Computed values

With r²SCAN, we obtain for PdMnP (P4/nmm) a magnetic moment of 0.68 Bohr magnetons per atom.

Calculations on a neutral Ta-on-Cu antisite in Cu<sub>2</sub>TaTiGe<sub>4</sub> (P4mm) (32 atoms/cell) with AM05 yield a DOS within ~0.4 eV of E<sub>F</sub> of 0.333 states/eV per atom.

Calculations on a B substitutional on N (site 5 of 5) in Zr<sub>2</sub>Hf<sub>6</sub>CN<sub>7</sub> (Pmmm) (sublattice concentration 1/14) with r²SCAN yield a ΔE<sub>sub</sub> of 1.78 eV.

With GGA-PBEsol, we obtain for La<sub>2</sub>Sr (I4/mmm) (remark: without LO-TO splitting) a top zone-centre optical mode of 105 1/cm.

With GGA-PBEsol, we obtain for PtHfSi<sub>2</sub>(010) surface (Pmn2<sub>1</sub>) (5.7 Å thick layer) a γ<sub>surf</sub> of 1.75 J/m2.

With DFT-LDA, we obtain for a P substitutional on Se (site 4 of 4) in Sn<sub>3</sub>Zn<sub>3</sub>Cu<sub>6</sub>S<sub>8</sub>Se<sub>4</sub> (Cm) (12.5% P doping) a calculated highest occupied to lowest unoccupied eigenvalue gap of 0.000 eV.

Calculations on Zn<sub>3</sub>Ni<sub>2</sub>Ti<sub>2</sub> (R-3m) with r²SCAN yield a lattice parameter a of 4.227 Å and a cell length c of 18.67 Å.

Calculations on a Bi substitutional on Se in ordered Mg<sub>0.25</sub>Hg<sub>0.25</sub>Zn<sub>0.5</sub>Se (I-42m) (sublattice concentration 1/16) with MACE-MPA-0+D3(BJ) (machine-learned potential) yield a ΔE<sub>sub</sub> of 2.32 eV.

Calculations on AlCu<sub>3</sub>Ti<sub>2</sub> (P6<sub>3</sub>/mmc) with r²SCAN yield a mean atomic volume of 13.9 Å³ per atom.

With GGA-PBEsol, we obtain for a Cd substitutional on Ag (next to 6 Ag and 6 Cu) in Cu<sub>5</sub>Ag<sub>2</sub>Ni (R3m) (25% Cd doping) a lattice parameter a of 2.650 Å, a cell length c of 50.67 Å, an average distance from the dopant site to its 12 nearest neighbors of 2.732 Å and a change in average atomic volume of 1.321 %.

Calculations on Ni<sub>4</sub>Pd<sub>2</sub>Co (R3m) with GGA-PBEsol yield a magnetic moment of 0.70 Bohr magnetons per atom.

With mBEEF, we obtain for AlGa<sub>3</sub>BAs<sub>5</sub>(010) surface (Cm) (7.7 Å thick layer) a calculated min. direct gap of 1.249 eV.

With SCAN+rVV10, we obtain for Ti6ZnAs2 (P-62m) a DOS within ~0.2 eV of E<sub>F</sub> of 0.672 states/eV per atom.

Calculations on BiCaKI<sub>6</sub>(11-20) surface (P312) (11.8 Å thick layer) with GGA-PBEsol yield an E<sub>vac</sub> − E<sub>CBM</sub> of 4.27 eV.

Calculations on ordered CsMgZn<sub>3</sub>As<sub>2.5</sub>P<sub>0.5</sub> (Fmm2) with r²SCAN yield a harmonic mean of the directional hole effective masses of 0.337 m0 and an enthalpy of mixing ΔH<sub>mix</sub> from the Pmm2 end members CsMgZn<sub>3</sub>As<sub>3</sub> and CsMgZn<sub>3</sub>P<sub>3</sub> of -0.793 meV/atom.

Calculations on a neutral Pd interstitial in LaY3Pd12 (P4/mmm) (32-atom cell) with DFT-LDA yield a DOS within ~0.4 eV of E<sub>F</sub> of 0.496 states/eV per atom.